Simulation summary

Crystal	Symmetry	Case	Theory	Remark	Result
reaction SiH3CH3* → CH3* + SiH3* on Si-terminated IrSi(011) (axes b < a < c) precovered with 5.1 F per nm²	-	cell cross-section 1.57 nm^2	harmonic transition-state theory on RPBE//rev-vdW-DF2	the barrier may be too high, as the path starts above the reactants' lowest state; the surface itself rearranges; the layer rearranges into a higher form than its reference, and a lower one may exist	common logarithm of the rate constant of the back reaction in s⁻¹ per site, at 300 °C and unit coverages -17.1; log10(reaction probability per collision from the gas) at 300 °C, site blocking by the layer ignored -32.8
tetragonal lead(II) titanate	P4mm	barium atom occupying a titanium lattice site (Ba(Ti))	r2SCAN with HSE06 band edges	a further charge may be stable	highest thermodynamically stable charge state 0.00 e; lowest stable defect charge state -2 e